Simulation summary

crystal	space group	case	method	result
NbPtSi	Pnma, orthorhombic	point defect Co_Pt, 25% Co	r²SCAN+SOC	density of states within about 0.4 eV of the Fermi level 0.524 states/eV per atom
CsAuClF2	C2/m, monoclinic	(100) face, 9.4 Å film	HSEsol	calculated band gap 2.32 eV